First-principles data

The (010) surface of FeBi2F8 (C2/m, #12) (thickness t = 7.3 Å) was studied in GGA-PBEsol, where its surface energy equals 0.38 J/m².
Cd incorporated on the Ga sublattice in Mg2PdGa3 (P63/mmc, #194) (substitution level 1/18) was studied in r²SCAN, where its lattice constant a equals 5.248 Å, its lattice constant c equals 8.515 Å, its mean distance from the doped site to its 6 nearest neighbours equals 2.717 Å and its change in volume per atom equals 1.189 %.
Within LDA, neutral O in an interstitial position in AgNiTe2 (R-3m, #166) (pure-element reservoirs, 28-atom supercell) (remark: doubtful: it includes the strain energy of another functional's geometry) is found to have a formation energy of -1.55 eV.
Within LDA, the (110) surface of ordered W0.5Mo0.5Al (P4mm, #99) (thickness t = 4.6 Å) is found to have a work function of 4.69 eV.
Within LDA, the (100) surface of In3PAs2 (Imm2) (4.3 Å film) is found to have an electron affinity of 3.72 eV.
The (001) surface of YIrGa (Pnma, #62) (thickness t = 15.4 Å) was studied in HSE, where its work function equals 2.88 eV.
Within r²SCAN, the (110) surface of Heusler MnRu2Ga (Fm-3m, #225) (thickness t = 4.2 Å) (remark: not the ground state; doubtful) is found to have a surface energy of 2.13 J/m².
Pt8CoAuZn6 (Cmmm, #65) was studied in r²SCAN, where its density of states within about 0.4 eV of the Fermi level equals 0.314 states/eV per atom, its spin polarisation near the Fermi level equals -10.17 %, its largest spin moment on one atom equals 2.214 μB and its energy of mixing from Pt4AuZn3 and Pt4CoZn3 in the I4/mmm structure equals 4.340 meV/atom.